According to r²SCAN+SOC, the monoclinic Zr-Pt-Ga compound Zr2Pt2Ga (100) surface (C2/c, monoclinic) (d_slab = 13.3 Å) has a theoretical band-gap energy of 0.00 eV. At the HISS level, the tetragonal Ba-La compound BaLa3 (110) surface (P4/mmm, tetragonal) (d_slab = 13.1 Å) shows a theoretical band-gap energy of 0.00 eV. According to DFT (PBEsol), the (110) surface of Y3Cu2 (Cmmm) (8.5 Å film) has a theoretical band-gap energy of 0.00 eV. According to HSE06 hybrid DFT, the (11-20) face of hexagonal Na2TaVSe4 (sodium tantalum vanadium selenide) (P-6m2, hexagonal) (d_slab = 8.6 Å) (remark: doubtful: the cells may be in different spin or electronic states, so their differences needn't come from the stated change) has a theoretical band-gap energy of 0.26 eV. According to HISS, monoclinic Fe-Pd-Co-Pt compound FePd4Co2Pt2 (C2/m, monoclinic) has a theoretical band-gap energy of 0.00 eV. At the HSE06 hybrid DFT level, the (11-20) face of rhombohedral CdS (cadmium sulfide) (R3m, rhombohedral) (d_slab = 8.2 Å) shows a theoretical band-gap energy of 2.79 eV. When bulk CdS (P63mc) is measured, the band gap is 2.42 eV (bulk). At the r2SCAN meta-GGA level, a (0001)-oriented film of Pt-Au compound Pt3Au2 (parent-cubic {111} orientation, thickness of about 12 Å, with replacement of the outermost platinum by palladium) shows a theoretical band-gap energy of 0.00 eV. According to DFT (PBEsol), the trigonal La-Rh-Co compound La6RhCo2 (11-20) surface (P-31m, trigonal) (d_slab = 10.4 Å) has a theoretical band-gap energy of 0.00 eV. At the DFT (PBEsol) level, the (100) face of tetragonal Cs2CuAuI6 (cesium copper gold iodide) (I4/mmm, tetragonal) (d_slab = 8.1 Å) shows a theoretical band-gap energy of 1.03 eV. At the HSE06 hybrid DFT level, orthorhombic ordered Ba0.25Sr0.75O2 (Fmmm, orthorhombic) shows a theoretical band-gap energy of 4.19 eV. At the WC level, the (11-20) surface of MgB (R-3m) (9.4 Å film) shows a theoretical band-gap energy of 0.00 eV. According to DFT (PBEsol), the monoclinic RuPSe (010) surface (P21/c, monoclinic) (d_slab = 11.8 Å) has a theoretical band-gap energy of 0.00 eV.